{"formula": "hydroxylated rutile SnO2(110), with 4.7 terminal OH and 4.7 bridging OH per nm², after replacing 4.7 OH per nm² by F", "case": "1.29 nm² cell", "xc": "r2SCAN+rVV10", "remark": "sensitive to the slab's thickness", "number of severed backbonds in the slab cell": 0.0}
{"formula": "hydroxylated monoclinic HfO2(001), with 7.6 bridging OH per nm², after replacing 0.9 OH per nm² by F", "case": "1.05 nm² cell", "xc": "r2SCAN+rVV10", "number of severed backbonds in the slab cell": 0.0}
{"formula": "initially bare Cu(111), after adsorbing 13.7 Cl per nm²", "case": "0.66 nm² cell", "xc": "r2SCAN+rVV10", "remark": "a rebuilt layer, which a real surface needn't reach", "number of severed backbonds in the slab cell": 23}
{"formula": "AlN(10-10), with one NH2 on each top Al and one H on each top N, after adsorbing 1.1 HCl per nm²", "case": "0.93 nm² cell", "xc": "r2SCAN+rVV10", "number of severed backbonds in the slab cell": 0.0}
{"formula": "Ag(111) + 3.5 I/nm² (adsorbed on the bare surface)", "case": "0.86 nm² cell", "xc": "r2SCAN+rVV10", "number of severed backbonds in the slab cell": 0.0}
{"formula": "initially clean (100) surface of MgO after 5.7 O per nm² have each been replaced by 2 F", "case": "1.41 nm² cell", "xc": "r2SCAN+rVV10", "remark": "a rebuilt layer, which a real surface needn't reach", "number of severed backbonds in the slab cell": 4}
{"formula": "Si(111)-H surface (one H on each top Si atom) at an adsorbed HCl coverage of 2.6 per nm²", "case": "1.15 nm² cell", "xc": "r2SCAN+rVV10", "remark": "a rebuilt layer, which a real surface needn't reach", "number of severed backbonds in the slab cell": 4}
{"formula": "initially bare α-MoO3(010), after replacing 3.1 O per nm² by 2 F each", "case": "1.29 nm² cell", "xc": "r2SCAN+rVV10", "remark": "a rebuilt layer, which a real surface needn't reach; the slab may be too thin", "number of severed backbonds in the slab cell": 1}
{"formula": "initially bare anatase TiO2(101), after replacing 5.2 O per nm² by 2 F each", "case": "1.16 nm² cell", "xc": "r2SCAN+rVV10", "number of severed backbonds in the slab cell": 0.0}
{"formula": "initially bare C-type (bixbyite) In2O3(111) after HCl adsorption to a surface coverage of 1.7 per square nanometer", "case": "1.78 nm² cell", "xc": "r2SCAN+rVV10", "number of severed backbonds in the slab cell": 0.0}
{"formula": "TiN(111), with a full layer of O in the places of the next N, after adsorbing 3.2 F per nm²", "case": "0.93 nm² cell", "xc": "r2SCAN+rVV10", "remark": "a rebuilt layer, which a real surface needn't reach", "number of severed backbonds in the slab cell": 9}
{"formula": "initially clean Ge(100)-p(2×2) with buckled dimers after adsorption of 1.6 F atoms per nm²", "case": "1.28 nm² cell", "xc": "r2SCAN+rVV10", "number of severed backbonds in the slab cell": 0.0}
{"formula": "a rearranged form of amorphous SiO2 with OH, after adsorbing 0.7 HCl per nm²", "case": "1.45 nm² cell", "xc": "r2SCAN+rVV10", "remark": "one patch of a glass that a learned potential made", "number of severed backbonds in the slab cell": 0.0}
{"formula": "initially bare Mo(100), after adsorbing 30.3 F per nm²", "case": "0.79 nm² cell", "xc": "r2SCAN+rVV10", "remark": "a rebuilt layer, which a real surface needn't reach; its electronic state is in doubt; r2SCAN+rVV10's magnetism here may be an artefact", "number of severed backbonds in the slab cell": 24}
{"formula": "rearranged bare β-Ga2O3(010) after HF adsorption to a coverage of 0.7 nm⁻²", "case": "1.37 nm² cell", "xc": "r2SCAN+rVV10", "remark": "a rebuilt layer, which a real surface needn't reach", "number of severed backbonds in the slab cell": 2}
{"formula": "β-Si3N4(0001) with 6.0 NH2 and 6.0 NH per nm², after replacing 2.0 NH2 per nm² by Br", "case": "1.50 nm² cell", "xc": "r2SCAN+rVV10", "number of severed backbonds in the slab cell": 0.0}